Simulation summary

Compound & Space group & Theory & CBM effective mass [m_e] \\
\hline
MgZnHgTe3 & Imm2, No. 44 & DFT (PBEsol) & 0.07 \\